CuPN2 [I-42d] by HSE06+D3 → calculated minimum direct band gap 3.69 eV, mass density 5.45 g/cm³, decomposition energy ΔEd (compound minus competing phases) -45 meV per atom
triclinic Ge3Si13 [P1, triclinic] by HSE → calculated minimum direct band gap 1.42 eV, bandgap calculated with spin–orbit coupling (SOC) 1.07 eV
LiIn(CO3)2 [R-3] by HSE → calculated minimum direct band gap 6.24 eV
monoclinic aluminium tantalate [C2/m, monoclinic] by HSE → calculated minimum direct band gap 6.12 eV